rock-salt AgBr, neutral Ag vacancy (VAg), 32-atom cell, Br-rich by DFT (r2SCAN) → formation enthalpy -0.51 eV
ScYCSe(11$\bar{2}$0) (space group R3m), 3.6 Å film by HISS → CBM depth below vacuum 2.15 eV
Co$_{3}$Fe$_{5}$ (space group P4/mmm), neutral Co vacancy (VCo) (site 1 of 2), 32-atom cell, Fe-rich by BEEF-vdW (remark: doubtful: it includes the strain energy of another functional's geometry) → formation enthalpy 1.53 eV
AlIn$_{3}$N$_{4}$ (space group Pmn2$_{1}$), neutral In vacancy (VIn) (site 2 of 3), 32-atom cell by DD-r2SCANH (remark: doubtful: the moment doesn't fit the electron count, so bands are partly filled on this k-mesh) → theoretical energy of the lowest unoccupied state relative to the highest occupied state 0.000 eV, total magnetization of the cell 2 μ_B, largest local spin magnetic moment μ$_{spin}$ 0.585 μ_B
SnInPd$_{2}$Sr(100) (space group P4/nmm), 4.7 Å film by DFT (PBEsol) → density of states within about 0.2 eV of the Fermi energy 0.570 states/eV per atom
Hf$_{2}$Ti$_{5}$C$_{2}$N$_{5}$ (space group C2/m), neutral Hf vacancy (VHf), 42-atom cell by hybrid DFT (HSE06) → density of states within about 0.4 eV of the Fermi energy 0.225 states/eV per atom
Al$_{5}$Ni$_{3}$Ru$_{2}$ (space group Cmmm) by hybrid DFT (HSE06) → theoretical band gap E$_{g}$ 0.00 eV
NiCu$_{3}$Ca$_{8}$ (space group Pm) by PET-OMat-S (machine-learned potential) → volume 29.7 Å³ per atom
Fe$_{2}$ErSi$_{2}$(100) (space group I4/mmm), 7.8 Å film by MACE-MPA-0 (machine-learned potential) → γ$_{surf}$ 2.06 J m-2
CaMgGe (space group Pnma), (100) surface, 7.4 Å film by DFT (PBEsol) → γ$_{surf}$ 0.91 J m-2
FeSi2 (space group P4/mmm), Nb substituting for Si, 1 in 16 by DFT (PBEsol) → substitution energy E$_{sub}$ 1.45 eV
TaSn2S4Se2 (space group Cm), sheet, 1 layer by r2SCAN+D3(BJ) → electron work function 5.53 eV
Sc4Rh5In (space group P4/mmm), (110) surface, 9.1 Å film by DFT (r2SCAN) → electron work function 4.14 eV
tetragonal rutile VO$_{2}$, Se substitutional on O ($\mathrm{Se_{O}}$), 6.25% Se by DFT (PBEsol) → density of states within about 0.4 eV of the Fermi energy 0.500 states/eV per atom, spin polarization around the Fermi energy 37.93 %, total magnetization of the cell 3.791 μ_B, largest local spin magnetic moment μ$_{spin}$ 1.037 μ_B
tetragonal WBaO$_{4}$, neutral W vacancy (VW), 24-atom cell, from the pure elements by DFT (PBEsol) → formation enthalpy 17.32 eV
Au$_{3}$K$_{3}$As$_{2}$ (space group R$\bar{3}$m) by hybrid DFT (HSE06) → second-order elastic constant C$_{44}$ 10.20 GPa, isotropic Poisson ratio (VRH) 0.332, polycrystalline P-wave velocity 2.370 km/s, polycrystalline shear wave velocity 1.188 km/s, Θ$_{D}$ (elastic) 129.9 K